Simulation summary

## LiNaK2Te2 (No. 72)
r2SCAN+rVV10 results
quadrupole coupling size (Na): 0.780 MHz
highest NQR line (Na): 0.419 MHz
field gradient Vzz (Li): -0.017 ×10²¹ V/m²
field gradient's asymmetry (Li): 0.56
quadrupole coupling size (Li): 0.016 MHz
highest NQR line (Li): 0.009 MHz

## MnHfSe4 (P2/m)
r2SCAN+rVV10 results
quadrupole coupling size (Hf): 342 MHz
highest NQR line (Hf): 66.9 MHz

## BaBiS2F (P4/nmm)
r2SCAN+rVV10 results
quadrupole coupling size (Bi): 691 MHz
highest NQR line (Bi): 115 MHz
field gradient Vzz (F): 1.20 ×10²¹ V/m²
field gradient's asymmetry (F): 0.00

## Sc12Ni6Ag (Im-3)
r2SCAN meta-GGA results
quadrupole coupling size (Ni): 28.3 MHz
highest NQR line (Ni): 15.8 MHz
field gradient Vzz (Ag): 0.00 ×10²¹ V/m²